Simulation summary

Formula  Space group  System  Functional  Remark  Energy of substitution [eV]
Bi5Sb3  R3m  Pb substituting for Sb, on 1 of 12 sublattice sites  LDA  doubtful  0.3